Calculated properties

HoRu3C (Pm-3m) by r²SCAN → theoretical density 11.38 g/cc, formation energy with respect to competing phases -20 meV per atom, N(E_F) 0.44 per eV per atom
BF2GaO3Sr (P-62c) by an optimally tuned hybrid (PBE-based) → tuned SR EXX fraction 33.5 %, quadratic spread of the Wannier function used to tune the functional 1.04 Å²
CrNiO4 (Cmcm) by r²SCAN → theoretical smallest direct band-gap energy E_g,dir 1.71 eV
AlKSb4 (Pnma) by AMSET without the carriers' screening of phonons (r2SCAN's bands fitted to HSE06's, with spin-orbit coupling) → μ_h (AMSET, 600 K) 99 cm² V⁻¹ s⁻¹, peak thermoelectric power factor (PF) for holes calculated with AMSET at 600 K 11.7 μW/(cm K²), S (AMSET, p = 10¹⁹ cm⁻³, T = 600 K) 284 μV/K, p-type zT_max at 600 K for an assumed κ_lat 0.56, AMSET hole mobility along the second-best axis at 600 K 76 cm² V⁻¹ s⁻¹, hole POP scattering rate at 600 K (undoped crystal) 40.4 per ps
BeN4Si2Zn (Pc), start: r²SCAN by G₀W₀@r2SCAN → smallest direct energy gap from single-shot GW with r²SCAN orbitals and eigenvalues 6.64 eV, offset of the smallest direct gap above the band gap in G0W0 starting from r2SCAN 0.09 eV
(10-17)-oriented In3Se2 surface (R-3m) by r2SCAN+rVV10 → E_vac − E_F 4.64 eV
tetragonal BiOI (P4/nmm) by rev-vdW-DF2 → E_form -1.05 eV atom⁻¹
B4EuRu (Pbam) by r²SCAN → theoretical E_gap 0.00 eV
Cu6SnO8 (Fm-3m) by r2SCAN+U → modulus of rigidity 42 GPa, modulus of elasticity in tension 114 GPa
MgTc (P4/nmm) by r2SCAN+rVV10 → net magnetic moment μ 0.00 μB per atom
Mg5O6V (C2/m), temperature: 300, mass of: V, mass: 24.3 by Boltzmann equation in r2SCAN+U, with V's mass set to 24.3 → average frequency-normalised phonon broadening at 300 K from Boltzmann transport in r2SCAN+U with a modified mass for one element 0.62 %, proportion of heat-carrying phonon scattering caused by 4-phonon interactions at 300 K (Peierls-Boltzmann equation, r2SCAN with a Hubbard U correction, one element assigned a different mass) 8.7 %, phonon mean free path at 50% cumulative lattice thermal conductivity at 300 K (BTE, r2SCAN+U, one element's mass changed) 48.8 nm
GeInSe (R-3m) by HSE06 with spin-orbit coupling where it matters, over all directions → m_e* 0.10 m_0
(0 1 0)-oriented Ge7Y3 surface (Cmmm) by r²SCAN → γ_surf 0.80 J m-2
(1 0 0)-oriented AlLa2Pd2 surface (C2/c) by r²SCAN → E_vac − E_F 2.52 eV
N2O3Ti3 (Cmcm) by HSE → 300 K lattice thermal conductivity (LTC) along a from the Peierls–Boltzmann equation using HSE06 10.84 W/(m K), lattice thermal conductivity κ_b at 300 K from HSE06 BTE calculations 9.10 W/(m K), c-axis lattice thermal conductivity at 300 K from the Boltzmann transport equation with HSE06 11.09 W/(m K), Λ at κ_cum/κ_L = 0.5 (HSE06 phonon BTE, 300 K) 59.0 nm, Tr(κ_L)/3 of the isotope-pure crystal at 300 K from the phonon Boltzmann equation with HSE06 10.38 W/(m K), τ_4ph⁻¹/τ_tot⁻¹ for heat-carrying phonons at T = 300 K (HSE06, Boltzmann equation) 7.5 %
T2-phase B2GeNb5, spin-orbit: if heavy by isotropic Eliashberg theory in r2SCAN → superconducting transition temperature from isotropic Eliashberg theory 0.0 K
S8Zr21 (I4/m) by r²SCAN → theoretical density 6.28 g/cc, formation energy with respect to competing phases 12 meV per atom, energy of cohesion 5.94 eV atom⁻¹, N(E_F) 0.71 per eV per atom
N3Sc2Ti (Immm) by r²SCAN → E_form -2.09 eV atom⁻¹
As4SiSnZn2 (I-4) by r2SCANh → optical dielectric constant 11.01, lowest zone-center optical phonon frequency 75 cm⁻¹, maximum zone-center phonon frequency with LO-TO splitting 393 cm⁻¹
Dy4Tl5 (P63/mcm) by r²SCAN → plasma frequency anisotropy ω_p,mid/ω_p,max along the principal axes 0.71, α_sol (flat surface) 35 %, localised surface plasmon Q factor (−ε_1/ε_2) for 1550 nm light 0.37, reflectance at 1550 nm 75 %, 1550 nm reflectivity contrast between light polarizations 1 points
C49 HfSi2 (Cmcm) by GGA-PBEsol → net magnetic moment μ 0.00 μB per atom
C4IrSc3 (C2/m) by r²SCAN → modulus of rigidity 132 GPa, modulus of elasticity in tension 326 GPa
AsHf (P213) by r²SCAN → bulk modulus B 140 GPa
(0 1 1)-oriented AsPSiZn surface (I212121) by r2SCAN+rVV10 → γ_surf 1.07 J m-2